DFT results

the H-Si-CH2-Si-OCH3 dimer configuration subjected to a strain of +2% was studied in PBE, where its combined strain and steric hindrance energy equals 0.16 eV per dimer and its ionization potential equals 3.58 eV.
Within HSE06 with charge correction, and PBE+U band edges corrected to HSE06, GaN containing arsenic as an impurity is found to have an energy level above the valence-band maximum (VBM) of 0.5875 eV.
Within PBE, the (110) surface of VZn3 [Pm-3m] is found to have a work function of 4.16 eV.
Within PBE, A-type CoSi2/Si (Pt first, 2/3 Al in plane 0, doping 3 × 10²⁰ cm⁻³) is found to have a work of separation (WoS) of 2.35 J/m², an E_F depth into the slab bands of 0.00 eV and a log₁₀ of the contact resistivity for p-type doping of -9.13 Ω cm².